First-principles data

Within r2SCAN with HSE06 band edges, a dysprosium self-interstitial (Dy_i) in Dy2ZnS4 (space group Pnma) (remark: further charges may be stable) is found to have an emission bandwidth at 300 K for hole capture by a center of charge +2 of 0.35 eV. The (111) surface of cubic spinel zinc thioaluminate (terminated by a half layer of Al over S, from the bulk band edges) was studied in r2SCAN, where its E_vac − E_VBM equals 7.52 eV. An aluminum dopant on a zinc site (AlZn) in ordered Cd0.25Zn0.75Se (space group P-4m2) (2f site at (0.5, 0.5, 0.26)) was studied in HSE06, where its trap level E_t − E_v (+/0) equals 2.09 eV and its trap depth E_c − E_t (+/0) equals 0.02 eV. A nitrogen monovacancy (VN) in NH4CsF2 (space group Pnma) (μ_i fixed by the host's decomposition phases) was studied in r2SCAN with HSE06 band edges, where its formation energy at the VBM for charge state +3 equals -9.26 eV and its formation energy at the VBM for charge state +1 equals -1.74 eV. A fluorine dopant on an oxygen site (FO) in double perovskite La2MgPtO6 (Wyckoff position 4e at (0.34, 0.21, 0.04)) was studied in HSE06, where its trap level E_t − E_v (+/0) equals 2.00 eV, its trap depth E_c − E_t (+/0) equals 1.90 eV, its trap level E_t − E_v (0/-) equals 2.54 eV and its trap depth E_c − E_t (0/-) equals 1.36 eV. Within HSE06, the (11-1) surface of NiSb2F8 (space group C2/c) (terminated by a half layer of F over Sb, from the bulk band edges) is found to have an electron affinity of 3.52 eV. A sulfur-on-thallium antisite (STl) in LiTlS (space group P4/nmm) was studied in r2SCAN+rVV10 with HSE06 band edges, where its trap level E_t − E_v (+/-) equals 0.53 eV and its trap depth E_c − E_t (+/-) equals 0.98 eV. The (110) surface of ZrAuIn (space group F-43m) (ending in ZrAuIn over ZrAuIn, from the bulk band edges) was studied in HSE06, where its E_vac − E_VBM equals 4.65 eV. Within r2SCAN, the (101) surface of CsReO4 (space group Pnma) (ending in O over Cs, from the bulk band edges) is found to have an E_vac − E_VBM of 7.18 eV. Migration of the aluminum interstitial in SiC (silicon carbide) (3C, q=+3) was studied in HSE06 (remark: this method missed its lab check), where its ΔE_m for three-dimensional migration equals 3.09 eV. Within r2SCAN+rVV10 with HSE06 band edges, a lithium self-interstitial (Li_i) in Li2HPO3·H2O (space group P2_1/c) (μ_i fixed by the host's decomposition phases) (remark: further charges may be stable) is found to have a formation energy at the VBM for charge state +1 of -2.48 eV. S on O's site next to interstitial F in alpha-quartz SiO2 (space group P3221) was studied in PBE0 (remark: S_O–F_i(+3) can rearrange into a lower defect; S_O–F_i(+3) may not be converged; the host may rearrange around S_O–F_i(+3)), where its metastable trap level E_t − E_v (3+/2+) equals 0.55 eV.